Simulation summary

Formula  Symmetry  System  Functional  Density of states within about 0.2 eV of the Fermi energy [states/eV per atom]
Nb5Se4  I4/m  (110) biaxial strain, ε = +1%  GFN1-xTB (tight binding)  1.571